Computed values

Ni2HfGe [Cmcm] by r2SCAN => average volume per atom 14.0 Å³/atom
Mg3PtIn3Ge2 [P-62m] by r2SCAN => 5d-projected electron count per Pt site in the occupied bands 9.1, centroid of the occupied Pt 5d PDOS (E$_F$ = 0) -3.85 eV, 5s-projected electron count per In site in the occupied bands 1.2, centroid of the occupied In 5s PDOS (E$_F$ = 0) -6.26 eV, 5p-projected electron count per In site in the occupied bands 2.4, centroid of the occupied In 5p PDOS (E$_F$ = 0) -4.00 eV